Q: What does DFT-PBEsol give for Zr diffusion along the coincidence interface of Cu(111) with Ta-terminated WC-type TaN(0001) (matched at 4:3 surface cells, rotated by 30°, TaN strained by -0.6% and -0.6%) (remark: the same calculation in r2SCAN missed its lab check; an idealized interface)?
A: The migration barrier of the Zr_Cu–V_Cu complex in the [1̄01] direction is 0.84 eV and the migration barrier of the Zr_Cu–V_Cu complex in the [12̄1] direction is 0.84 eV.